Simulation summary

crystal	symmetry	functional	remark	result
TiTa4W3	#47	r2SCAN	-	reflectance (450 nm) 47 %; reflectance (550 nm) 48 %; reflectance (633 nm) 52 %; reflectance (650 nm) 54 %
Am2ON	#166	r2SCAN	-	reflectance (450 nm) 25 %; reflectance (550 nm) 32 %; reflectance (633 nm) 27 %; reflectance (650 nm) 28 %
Cu2U3O8(CO3)2(OH)2·4H2O	#2	r2SCAN+rVV10	-	magnetisation 0.057 T
Fe2TaS3	P21/m	r2SCAN+rVV10	-	states at the Fermi level per eV per atom of its element (Fe 3d) 0.37; states at the Fermi level per eV per atom of its element (Ta 5d) 0.26; states at the Fermi level per eV per atom of its element (S 3p) 0.081
TaCoIr2	#123	r2SCAN	-	volume 14.1 Å³/atom
La4CN	P2/m	r2SCAN+rVV10	metallic, and in good metals electrons carry most of the heat	bulk over shear modulus 3.09; longitudinal sound speed 3.12 km/s; transverse sound speed 1.49 km/s; mean sound speed 1.67 km/s; Debye temperature 167 K; minimum lattice thermal conductivity 0.38 W/(m K)
BaAg2Zn3	#63	r2SCAN	-	calculated band gap 0.00 eV
Ca2AgF6	#2	r2SCAN	-	electron mass (along [101]) 5.1 m_e; electron mass (at 11° from [110]) 7.3 m_e; electron mass (at 16° from [1−1−1]) 37 m_e
ScRhIrIn	F-43m	r2SCAN	-	interband ε2 (3 eV) 13; interband ε2 (5 eV) 14
SrCaLa2Co	#123	r2SCAN	-	colour CIELAB (L*) 78; colour CIELAB (a*) -1; colour CIELAB (b*) -1; colour CIELAB (C*) 1
C13H14BrNO3S	#2	r2SCAN+rVV10	-	electron mass (at 17° from a) 1.8 m_e; electron mass (at 18° from the normal to the ac plane) 4.9 m_e; electron mass (normal to the ab plane) 47 m_e
Ca4Ir8P7	P21/m	r2SCAN	-	elastic constant (C44) 76.4 GPa; elastic constant (C55) 62.5 GPa; elastic constant (C66) 61.4 GPa; elastic constant (C15) 15.4 GPa; elastic constant (C25) -0.5 GPa; elastic constant (C35) -2.6 GPa
SrMgPd2Ga2	P-3m1	r2SCAN	-	elastic constant (C11) 143 GPa; elastic constant (C12) 62.0 GPa; elastic constant (C13) 38.2 GPa; elastic constant (C33) 89.5 GPa; elastic constant (C44) 22.2 GPa; elastic constant (C14) 9.9 GPa
LiCrPO4	#11	r2SCAN+U shifted to the HSE06 gap	-	refractive index at 589 nm (nearly perpendicular to the bc plane) 1.71; refractive index at 589 nm (along b) 1.74; refractive index at 589 nm (at 6° from c) 1.74
CaCdI4	#12	r2SCAN+rVV10	-	mean Bader basin volume (Ca) 14.3 Å³; mean Bader basin volume (Cd) 18.9 Å³; mean Bader basin volume (I) 48.5 Å³
La2NiPdGe4	#38	r2SCAN	-	mean Bader charge (La) 1.54 e; mean Bader charge (Ni) -0.44 e; mean Bader charge (Pd) -0.84 e; mean Bader charge (Ge) -0.45 e